Calculated properties

Task: estimate the r²SCAN on HSE06 geometries result for a Mg substitutional adjacent to a N substitutional (Mg_C–N_C) in diamond (C) (charge +1, spin 1, about C3v symmetry, nucleus: C with 4 C at 1.52 to 1.55 Å, 2.31 Å from the atom with the most spin, mean of 3 alike) (remark: in a test radical the isotropic part was over 25% off the all-electron value).
Answer: isotropic ¹³C hyperfine coupling constant 13.7 MHz and axial component b of the carbon-13 hyperfine tensor (A∥ = a + 2b) 2.62 MHz

Q: What does r²SCAN on HSE06 geometries give for a B substitutional on Si adjacent to a Mg substitutional on Si (B_Si–Mg_Si) in 4H-SiC (No. 186) (4H polytype, charge 0, spin 3/2, on the quasi-cubic site of Si and the quasi-cubic site of Si, about C1 symmetry, nucleus: C with 1 B at 1.77 Å and 3 Si at 1.89 to 1.90 Å, 2.62 Å from the atom with the most spin) (remark: the ground state is unsure; in a test radical the isotropic part was over 25% off the all-electron value)?
A: The isotropic ¹³C hyperfine coupling constant is 20.3 MHz and the axial component b of the carbon-13 hyperfine tensor (A∥ = a + 2b) is 3.42 MHz.